First-principles data

1. Ni5PdFeMn3 (Pmm2): LDA (remark: doubtful: it includes the strain energy of another functional's geometry) mixing energy relative to Fe4PdNi5 and Mn4PdNi5 in the Pmmm structure 5.091 meV atom⁻¹